ThCuGeP (P4/nmm) by r2SCAN → ρ 8.62 g/cc, energy relative to competing phases 57 meV atom⁻¹, cohesive energy per atom 5.10 eV atom⁻¹, density of states at the Fermi level 0.13 per eV per atom
CoBeAl (P4/nmm, #129) by r2SCAN → ρ 4.97 g/cc, energy relative to competing phases 185 meV atom⁻¹, cohesive energy per atom 4.28 eV atom⁻¹, density of states at the Fermi level 0.32 per eV per atom
PtBeGe (F-43m, #216) by PBE → ρ 9.78 g/cc, energy relative to competing phases 173 meV atom⁻¹, cohesive energy per atom 4.65 eV atom⁻¹, density of states at the Fermi level 0.40 per eV per atom
YNi4B (P6/mmm, #191) by r2SCAN → ρ 7.62 g/cc, energy relative to competing phases -31 meV atom⁻¹, cohesive energy per atom 5.28 eV atom⁻¹, density of states at the Fermi level 0.38 per eV per atom
ordered SnTe0.5Se1.5 (P-3m1, #164) by r2SCAN+rVV10 → ρ 5.94 g/cc, energy relative to competing phases 27 meV atom⁻¹, cohesive energy per atom 3.28 eV atom⁻¹
ScZr2In (P4/mmm) by r2SCAN → ρ 6.35 g/cc, cohesive energy per atom 4.74 eV atom⁻¹, density of states at the Fermi level 0.896 per eV per atom
tetragonal tungstic oxide (P4/nmm, #129) by r2SCAN → ρ 6.91 g/cc, energy relative to competing phases 9 meV atom⁻¹, cohesive energy per atom 6.41 eV atom⁻¹; vs observed: WO3 (P21/c): cohesive energy 2439.8 kJ/mol (enthalpy of atomisation at 298.15 K); WO3 (monoclinic, P21/c): density 7.2 g/cm³
TiP2S7 (Fdd2, #43) by r2SCAN → ρ 1.73 g/cc, energy relative to competing phases -3 meV atom⁻¹, cohesive energy per atom 3.85 eV atom⁻¹